{"formula": "rhombohedral MgWC2", "sg": "No. 166", "xc": "DFT (r2SCAN)", "net magnetization [Bohr magnetons per atom]": 0.00}
{"formula": "rhombohedral CoRu3Sb9Te3", "sg": "No. 146", "case": "temperature: 300, grain: 50", "xc": "DFT (r2SCAN)", "LTC in the direction of easiest heat flow at 300 K from the phonon Boltzmann equation at the r2SCAN level [W/m-K]": 11.43, "isotope-pure κph at T = 300 K, averaged over directions (BTE, r2SCAN) [W/m-K]": 11.21, "Γ_4ph/Γ_total of heat-carrying phonons at 300 K (r2SCAN, BTE) [%]": 2.9, "mean free path above which phonons carry half of the heat at 300 K (Boltzmann transport, r²SCAN) [nm]": 191.5, "lattice thermal conductivity along the a axis at 300 K from the Boltzmann transport equation with r2SCAN [W/m-K]": 10.76, "κ_lat,b (300 K, BTE, r2SCAN) [W/m-K]": 10.76}
{"formula": "monoclinic CuAu3Ga2Al2Te8", "sg": "No. 10", "xc": "DFT (r2SCAN)", "V/N [Å³ per atom]": 30.4}
{"formula": "monoclinic Tl2PbVO4", "sg": "No. 11", "xc": "r2SCAN+U", "V/N [Å³ per atom]": 22.0}
{"formula": "Re3CO", "sg": "P-3m1", "xc": "DFT (r2SCAN)", "bulk modulus K [GPa]": 141}
{"formula": "tetragonal SrAc2O4", "sg": "No. 122", "xc": "DFT (r2SCAN)", "net magnetization [Bohr magnetons per atom]": 0.00}
{"formula": "Sc2Zr8Ir9AuSb10", "sg": "Cm", "case": "(35-1) surface", "xc": "r2SCAN+rVV10", "remark": "may be polar", "surface energy σ [J/m²]": 1.90}
{"formula": "HgNiMn2O6", "sg": "C2/m", "case": "(001) surface", "xc": "r2SCAN+U", "ionization potential (IP) [eV]": 6.07}
{"formula": "tetragonal Tl2Ca2Pb2Mg3Ge4S16", "sg": "No. 122", "xc": "hybrid DFT (HSE06)", "computed VBM–CBM gap [eV]": 3.18}
{"formula": "TaNi3", "sg": "Pmmn", "xc": "DFT (r2SCAN)", "formation enthalpy [eV per atom]": -0.34}
{"formula": "orthorhombic Cs2NiTe2", "sg": "No. 55", "case": "temperature: 600, doping: 21", "xc": "r2SCAN's bands with HSE06's correction to the gap (with spin-orbit coupling)", "computed band gap (+) or band overlap (−) with spin–orbit coupling [eV]": 1.84}
{"formula": "orthorhombic Cr3O8", "sg": "No. 65", "xc": "Meep, on r2SCAN", "wire-grid polarizer extinction ratio at 365 nm [dB]": 16.9, "wire-grid transmittance T at λ = 365 nm [%]": 61}
{"formula": "B1 magnesium selenide", "xc": "r2SCAN with independent particles and G0W0's gap, at long wavelengths", "IPA birefringence Δn(0) in the static limit": 0.000, "n(0) (IPA)": 2.33, "lab value": "refractive index 2.48 (halite type, at 589 nm)"}
{"formula": "monoclinic CoIrSb6", "sg": "No. 12", "case": "elements: Co and Ir", "xc": "DFT (r2SCAN)", "minimum Co/Ir site-exchange energy [eV]": 0.01}
{"formula": "PtTe4", "sg": "C2/m", "xc": "r2SCAN+rVV10", "V/N [Å³ per atom]": 26.6}
{"formula": "rhombohedral Ta2Zn3Ga14Ge", "sg": "No. 166", "xc": "DFT (r2SCAN)", "ratio of the second-largest to the largest principal plasma energy": 1, "solar absorptance of a flat surface [%]": 25, "visible light transmittance of a film 10 nm thick [%]": 9, "plasmonic FOM (−Re ε/Im ε) at 633 nm": 0.46, "reflectance (633 nm) [%]": 72, "polarization-dependent reflectance difference (633 nm) [points]": 2}
{"formula": "monoclinic Cd2Ni3O8", "sg": "No. 12", "case": "temperature: 300", "xc": "r2SCAN+U+rVV10", "phonon thermal conductivity in the c direction at 300 K from the BTE with r2SCAN+U force constants [W/m-K]": 15.75}
{"formula": "trigonal Mg2ScS3", "sg": "No. 164", "xc": "r2SCAN+rVV10", "polarization-dependent reflectance difference (1550 nm) [points]": 77}
{"formula": "tetragonal ordered Na0.5Li1.5AgSb", "sg": "No. 115", "xc": "r2SCAN with the gap of HSE06, with independent particles", "imaginary part of the film's refractive index at 365 nm": 2.24, "real part of the film's complex refractive index at 365 nm": 4.04}
{"formula": "rhombohedral HfAs2S2", "sg": "No. 166", "xc": "r2SCAN+rVV10", "theoretical density [g/cm3]": 5.38, "formation energy with respect to competing phases [meV/atom]": 12, "atomization energy per atom [eV per atom]": 4.86}
{"formula": "tetragonal Mo2Tc(102) surface", "sg": "No. 139", "xc": "r2SCAN+rVV10", "work function φ [eV]": 4.31}
{"formula": "tetragonal ZrMnCo4ZnSn", "sg": "No. 123", "xc": "DFT (r2SCAN)", "net magnetization [Bohr magnetons per atom]": 0.00}
{"formula": "trigonal Ti9Ge2N8", "sg": "No. 164", "xc": "r2SCAN, from the optical spectrum", "ħω_p (Drude) [eV]": 3.48}
{"formula": "tetragonal NaHgAsS4", "sg": "No. 82", "xc": "r2SCAN+rVV10", "rigidity modulus [GPa]": 10, "Young's modulus [GPa]": 27}
{"formula": "tetragonal ZnSi6P2", "sg": "No. 141", "xc": "DFT (r2SCAN)", "computed VBM–CBM gap [eV]": 0.28}
{"formula": "orthorhombic Cr6AlSi2B6", "sg": "No. 65", "xc": "DFT (PBEsol)", "formation energy with respect to competing phases [meV/atom]": 20}
{"formula": "trigonal NiSiO4", "sg": "No. 164", "xc": "r2SCAN+U", "V/N [Å³ per atom]": 12.5}
{"formula": "cubic VRe", "sg": "No. 221", "xc": "DFT (r2SCAN)", "rigidity modulus [GPa]": 154, "Young's modulus [GPa]": 395}
{"formula": "tetragonal ScNb13N", "sg": "No. 123", "xc": "DFT (r2SCAN)", "bulk modulus K [GPa]": 174}
{"formula": "tetragonal NiGa4Al5(110) surface", "sg": "No. 123", "case": "spin-unpolarized", "xc": "DFT (r2SCAN)", "work function φ [eV]": 4.42}
{"formula": "Sc3B4O", "sg": "P63/mmc", "xc": "DFT (r2SCAN)", "formation enthalpy [eV per atom]": -1.51}
{"formula": "monoclinic MnV5O12", "sg": "No. 6", "xc": "HSE06, on the structure from r2SCAN+U", "high-frequency dielectric constant": 8.01}